1. In2AlPSb2 (Cm), (010) surface, 8.8 Å film: DFT-PBEsol electron affinity 4.0 eV